First-principles data

Calculations on Zn_i in amorphous Ta3N5 (q = +2 e, Fermi level in mid-gap, arithmetic mean over the global-minimum sites of the cells) with DFT (r2SCAN) (remark: not checked against measurements; a learned potential made the glass) yield a dissolution energy relative to bulk Zn of -1.58 eV and a solution energy referenced to the isolated Zn atom of -3.05 eV.